Computed values

GGA-PBEsol gives tetragonal MgTi₄N₄ (I4/mmm) a net magnetic moment μ of 0.00 μB/atom.

r²SCAN predicts that monoclinic Rb₂WO₂F₄ (Cm) has a net magnetic moment μ of 0.00 μB/atom.

r²SCAN gives orthorhombic V₂CoB₃ (Cmcm) a net magnetic moment μ of 0.00 μB/atom.

HSE gives rhombohedral Ca₂BC₃O₅N₃ (R3) a net magnetic moment μ of 0.00 μB/atom.

r2SCAN+rVV10 predicts that B2 LuCu has a net magnetic moment μ of 0.00 μB/atom.

r2SCAN+D4 gives rhombohedral Lu₂GeI₂ (R3̄m) a net magnetic moment μ of 0.00 μB/atom.

HSE gives cubic K₆Mg₃As₄S₁₄ (I2₁3) a net magnetic moment μ of 0.00 μB/atom.

r²SCAN predicts that DyYbMg4Cd2 (P-4m2) (remark: 4f moments left out) has a net magnetic moment μ of 0.00 μB/atom.

r²SCAN predicts that rhombohedral YHf₃O₃N₃ (R3̄) has a net magnetic moment μ of 0.00 μB/atom.

GGA-PBEsol predicts that trigonal Na₂Al₄O₇ (P3̄) has a net magnetic moment μ of 0.00 μB/atom.

revTPSS gives rhombohedral Sc₇Se₃S₅ (R3m) a net magnetic moment μ of 0.00 μB/atom.

r²SCAN gives tetragonal Ta₅IrSi₂ (I4/mcm) a net magnetic moment μ of 0.00 μB/atom.